First-principles data

harmonic transition-state theory on optB88-vdW//rev-vdW-DF2 predicts that the reaction Rh(hfac)(CO)2* → Rh(CF3C(O)CC(CF3)O)(CO)2* + H* on Rh(111) precovered with 15.9 Zn per nm² (1.57 nm² cell, hfac: hexafluoroacetylacetonate) (remark: the same calculation in rev-vdW-DF2 missed its lab check on clean surfaces' barriers; the barrier may be too high, as the path starts above the reactants' lowest state; may be too fast, as any rise to the separated fragments isn't counted) has a log10(kf/s⁻¹) at 200 °C of -12.3, a log10(kf/s⁻¹) at 300 °C of -7.6, a log10(kf/s⁻¹) at 400 °C of -4.3 and a log₁₀ of the surface reaction probability per collision from the gas phase at 300 °C of -15.9.
harmonic transition-state theory on r²SCAN+rVV10//rev-vdW-DF2 predicts that the elementary step H2O* + F* ⟶ HF* + OH* on F-precovered Ir(211) at 12.8 F per nm² (slab area 1.09 × 10⁻¹⁴ cm² per cell) (remark: the same calculation in rev-vdW-DF2 missed its lab check on clean surfaces' barriers; the layer rearranges into a higher form than its reference, and a lower one may exist) has a log10(kf/s⁻¹) at 200 °C, per site at unit coverages of 11.9, a log10(kf/s⁻¹) at 300 °C, per site at unit coverages of 12.2 and a log10(kf/s⁻¹) at 400 °C, per site at unit coverages of 12.4.